Calculated properties

tetragonal In2AsN (space group P-4m2, no. 115) was studied in PBEsol, where its cell volume per atom equals 21.1 Å^3/atom.